Within r²SCAN, the (10-11) surface plane of akimotoite (MgSiO₃) (R-3, No. 148) (8.0 Å thick) is found to have an electron affinity (EA) of 1.98 eV.

Within r²SCAN, the point defect Sn_Sb (site 2 of 4) in Al3 As2 Ga3 Sb4 (P1, No. 1) (1 out of 8) is found to have a ΔE_sub of 1.02 eV.

the (1 0 0) Co1 Mg1 O2 surface (Pmn2₁, No. 31) (4.9 Å thick) was studied in PBE+U (remark: not the ground state), where its electron affinity (EA) equals 3.22 eV.

Within MACE-MPA-0 (machine-learned potential), the neutral point defect V_Pt (next to 2 Li, 8 Pt and 2 Zn) in Li1 Pt6 Zn1 (P4/mmm, No. 123) (32-atom simulation cell, with respect to the elemental phases) is found to have a formation energy of 1.54 eV.

Within PW91, the (0 1 0) Ge2 Ni1 Pt1 surface (Pmn2₁, No. 31) (11.2 Å thick) is found to have a DOS within ~0.2 eV of EF of 0.378 states/eV per atom.

Within DFT-LDA, the (1 1 0) rock-salt TiN surface (7.5 Å thick) is found to have a DOS within ~0.2 eV of EF of 0.489 states/eV per atom.

Within GGA-PBEsol, the point defect Zn_Na in Na1 O2 Sc1 (R-3m, No. 166) (biaxial ε∥ = +4.5% on (0001), doping level 1/7) is found to have an a-axis length of 3.292 Å, a cell parameter along the c axis of 15.94 Å, an average distance from the impurity site to the 6 nearest atoms of 2.508 Å and a relative change in volume per atom of 0.317 %.

A nanosheet of Ge1 S2 Se2 Sn1 (Pm, No. 6) (1-layer slab) was studied in PBE+D3(BJ), where its heat of formation equals -0.23 eV atom⁻¹.

the (11-20) Al1 B1 N1 P1 surface (R3m, No. 160) (7.9 Å thick) was studied in GGA-PBEsol, where its surface energy σ equals 1.64 J/m².

A neutral Al vacancy in TiRhCu2Al8 (P422) (24-atom cell) was studied in GGA-PBEsol, where its average outward breathing displacement of the defect's nearest neighbours equals -0.383 Å and its greatest distance moved by any host atom equals 2.363 Å.

Au6 In1 Sn1 (P4/mmm, No. 123) was studied in DFT-LDA, where its V/N equals 17.9 Å^3/atom.

Fe9 Gd2 Th1 (R3m, No. 160) was studied in GGA-PBEsol, where its DOS within ~0.4 eV of EF equals 1.187 states/eV per atom, its spin polarization near the Fermi level equals -25.20 %, its max. atomic spin moment ms equals 6.807 μ_B and its enthalpy of mixing ΔH_mix from the R-3m end members ThFe₃ and GdFe₃ equals -5.604 meV atom⁻¹.

Within optB88-vdW, the neutral point defect V_O (3-fold site) in ordered Zr₀.₇₅Ti₀.₂₅O₂ (I-42m, No. 121) (24-atom simulation cell, with respect to the elemental phases) (remark: doubtful: it includes the strain energy of another functional's geometry) is found to have a formation energy of 6.11 eV.

The neutral point defect Zrᵢ in Hf2 O8 Ti1 Zr1 (Pm, No. 6) (supercell of 24 atoms) was studied in SCAN, where its theoretical largest spacing between adjacent energy levels near the Fermi level equals 2.680 eV and its theoretical E_gap (HOMO-LUMO) equals 0.215 eV.

The point defect P_S in lautite (CuAsS) (1 out of 8) was studied in DFT-LDA (remark: doubtful: it includes the strain energy of another functional's geometry), where its ΔE_sub equals 0.81 eV.

the (11-20) Lu1 Ni2 Sb2 Sc1 surface (R3m, No. 160) (8.6 Å thick) was studied in GGA-PBEsol, where its IP equals 3.78 eV.